Calculated properties

Task: estimate the GGA-PBE result for the (010) surface of PtNiSi2 in Pmc21 (5.9 Å film).
Answer: mean distance to the nearest neighbour 2.323 Å, distance between the film's outermost nuclei 4.597 Å and shortest distance between two atoms 2.299 Å

Q: What does GGA-PBE give for a two-dimensional structure of InGa7Se5S3?
A: The mean distance to the nearest neighbour is 2.445 Å, the height between the outermost atoms is 5.139 Å, the lattice constant a is 3.782 Å, the lattice constant b is 13.11 Å, the mean distance from In to its 4 nearest neighbours is 2.607 Å and the mean distance from Ga to its 4 nearest neighbours is 2.470 Å.

Q: What does PBE+D3(BJ) give for a two-dimensional structure of BiSbSeTe2 in R3m (2 monolayers)?
A: The mean distance to the nearest neighbour is 3.008 Å, the height between the outermost atoms is 17.06 Å and the mean spacing of the layers is 9.901 Å.

Task: estimate the GGA-PBEsol result for the (001) surface of LiGaO2 in P41212 (9.6 Å film).
Answer: mean distance to the nearest neighbour 1.834 Å, distance between the film's outermost nuclei 8.155 Å and shortest distance between two atoms 1.741 Å